- beta-trisilicon tetranitride [P63/m, #176], carbon–hydrogen defect pair (C_N–H_i), charge -1, spin 1/2, on the N site with 3 Si at a mean 1.74 Å, about Cs symmetry, nucleus: N with 3 Si at 1.71 to 1.74 Å, 1.74 Å from the atom with the most spin, mean of 2 alike, the higher in isotropic coupling's size of 2 such: PBEsol on HSE06 geometries (remark: this charge is never the stable one) ¹⁴N Fermi contact hyperfine constant 41.6 MHz, b(¹⁴N) in A∥ = a + 2b 1.41 MHz, ¹⁴N quadrupole coupling constant e²qQ/h -1.99 MHz, spin-up minus spin-down electron count in the atom's Voronoi cell 0.062 electrons
- Rh (metallic rhodium) [Fm-3m, #225], bound vacancy–oxygen pair, oxygen with 3 Rh in its first coordination shell: DFT (r2SCAN) Bader charge on O -0.79 e, O Bader volume 9.2 Å^3
- ZrO2:(Al,Ta) in the polar Pca2₁ phase, on 6.25% and 6.25% of cation sites respectively, (001) thin film under 0% epitaxial strain, equal biaxial, one Zr28Al2Ta2O64 SQS supercell, single-domain, Cartesian 1 along the longest lattice vector of the polar cell, 3 along +P with fluorite as the zero of polarization: DFT (LDA) (remark: not checked against measurements) elastic stiffness coefficient c44 (Voigt notation) 82 GPa, elastic stiffness coefficient c55 (Voigt notation) 80 GPa, elastic stiffness coefficient c66 (Voigt notation) 119 GPa
- gas-phase formation of SiClF3 and SiH2ClF from SiF4 and SiH2Cl2 via ligand exchange: transition-state theory with Eckart tunneling on ωB97M-V//ωB97X-D3(BJ) (remark: not checked against measurements) decadic logarithm of the fraction of reactive collisions in the infinite-pressure limit at 100 °C -25.6, decadic logarithm of the fraction of reactive collisions in the infinite-pressure limit at 200 °C -21.2, decadic logarithm of the fraction of reactive collisions in the infinite-pressure limit at 300 °C -18.3, decadic logarithm of the fraction of reactive collisions in the infinite-pressure limit at 400 °C -16.2
- amorphous Al2O3 capacitor with TiN(001) electrodes and 5.2 excess O atoms per nm², O atom (bonded to 4 Al at 1.82 to 2.14 Å; 4.6 Å from the defect's centre; 4.0 Å into the amorphous Al2O3 from the electrode's outer plane) at an O vacancy (1.9 Å into the amorphous Al2O3 from the electrode's outer plane) in a stack: LAK ΔSCF on r2SCAN geometries (remark: atoms' shifts narrowly missed their lab check; one small model of the interface; the stack has a lower, rebuilt form; the shift's zero is unsure by a few tenths of an eV) O 1s core-level shift (CLS) referenced to the average binding energy 3 to 5.5 Å from the metal in amorphous Al2O3 with the defect absent 0.84 eV
- substitution of Si by Al at the coincidence interface formed by the Si-terminated (111) surface of CoSi2 and the Ta-terminated (0001) surface of WC-type TaN, substitution at the most open Si site, coverage one solute per 0.86 nm², 7 and 12 surface cells matched, relative rotation 10.9°, TaN strained -2.2% and -2.2%: DFT (r2SCAN) (remark: not checked against measurements; an idealized interface, with no sites tried inside the TaN) segregation energy relative to a substitutional site in bulk CoSi2 (negative = favorable segregation) 0.57 eV
- reaction (EtCp)* → cyclo[C(CHCH3)CHCHCHCH]* + H* on Ni/Si-terminated NiSi(111): optB88-vdW//rev-vdW-DF2 (remark: the same calculation in rev-vdW-DF2 missed its lab check; the barrier may be too low, as DFT didn't follow the whole path) energy barrier for the surface reaction from the adsorbed initial state 1.36 eV
- α-cristobalite SiO2 (101) with silanol number αOH = 4.9 nm⁻² (single silanols), N atom (in a molecule with no bond to the surface; bonded to 2 C and Si; accepting an H bond from O) of intact adsorbed SiMe2(NMe2)2, adsorption density 0.61 nm⁻²: PBEsol ΔSCF on r2SCAN+rVV10 geometries (remark: not checked against measurements) N 1s CLS (ref.: N bonded to 2 C and 1 Si in BDMADMS gas) 0.73 eV
- AgSb3Zr5 [P63/mcm, #193], DFT-r2SCAN optimised crystal structure: HSE06 + Boltzmann transport with a constant mean free path (remark: not checked against measurements) transverse orbital magnetoresistance Δρ/ρ at Bλ = 100 T nm (averaged over three axes) 3.3 %, transverse orbital magnetoresistance Δρ/ρ at Bλ = 1000 T nm (averaged over three axes) 62 %, orbital Δρ/ρ (B ∥ I, three-axis average, Bℓ = 100 T nm) 1.4 %, orbital Δρ/ρ (B ∥ I, three-axis average, Bℓ = 1000 T nm) 21 %
- amorphous In-Ga-Zn-O (In:Ga:Zn = 10:1:1), Zn atom (bonded to 5 O; 3.46 Å from the defect) at interstitial H (charge -1; as H on metal; nearest metals In at 1.8 Å, In at 1.9 Å, Ga at 3.1 Å, Ga at 3.3 Å and In at 3.3 Å): DFT (r2SCAN) (remark: not checked against measurements; a learned potential made the glass; usually not the lowest form at this charge; includes a lasting rearrangement of the glass; without the cell's charged background, about 0.2 eV higher per unit of positive charge; with the core hole its sign may differ) initial-state Zn 1s binding energy relative to the average for zinc in the defect-free film -0.46 eV, Zn 1s binding energy shift without final-state effects, relative to the same atom in the absence of the defect -0.06 eV
- Si(111) terminated with one H per outermost Si atom, etch step (*Si)2SiBr2 + Br2(g) → (*Si)SiBr3 + *SiBr (Br2 breaking the Si-Si back bond; once the site has reacted with 1 HBr), cell area 1.15 nm²: ωB97M-V//r2SCAN+rVV10 (remark: not checked against measurements) adsorption energy of the unreacted molecule (negative = exothermic) -0.22 eV, reaction energy ΔE = E(product) − E(separated reactants), most favorable site found -1.12 eV
- gas-phase reaction HfI4 + Si(O)(OSiH3)2 → Hf(OSiI(OSiH3)2)I3, second reactant: a molecular model of a silanone, which is an Si=O; surface modeled: silica: PBE0-D3(BJ)//ωB97X-D3(BJ) (remark: not checked against measurements) reaction enthalpy ΔHr (298 K) -296.5 kJ mol⁻¹
- rutile-structured TiO2 with 2 aluminum substituted for titanium and 1 missing oxygen atom per 16 formula units, lowest-energy arrangement considered, +2% biaxial epitaxial strain, (001) film, space group Cm, No. 8: DD-PBE0 on r2SCAN+rVV10 geometries (remark: not checked against measurements; the rutile cell can't hold a distortion that may lower it) calculated energy gap 3.38 eV
- alpha-stannous oxide, platinum on the tin site (Pt_Sn): hybrid DFT (HSE06) nearest-neighbor Pt-O distance (charge state 0) 2.00 Å, Pt off-site displacement, q = 0 0.94 Å
- first transition state (TS1) of Si–O bond cleavage by H2O, assisted by HF, in the Si(OH)3-OSi(OH)3 cluster model of SiO2 in water, 3 further explicit waters, etchant at 1 mol/L, associative path; at this point: Si-O forms and 2 H transfers: ωB97M-V/SMD//B3LYP-D4 Wiberg index of the scissile Si–O bond to the leaving group 0.64, IAO atomic charge at the Si centre 1.88 e, partial charge on the leaving oxygen from intrinsic atomic orbital analysis -1.03 e, Wiberg bond index of the forming Si–O bond 0.45
- solid Ga(C14H26N3)(Me)2 (C14H26N3 has SMILES CC(C)(C)NCc1ccc(CNC(C)(C)C)[n-]1), molecular crystal, sp. gr. P-1, Z(primitive) = 2, assumed isotypic with the Al analogue: rev-vdW-DF2 mean bond length ⟨d(Ga–N)⟩ 2.129 Å, mean bond length ⟨d(Ga–C)⟩ 1.983 Å, shortest C···H contact between neighbouring molecules 2.36 Å, shortest intermolecular hydrogen–hydrogen contact distance 2.25 Å, shortest N···C contact between neighbouring molecules 3.39 Å, shortest Ga···C contact between neighbouring molecules 4.36 Å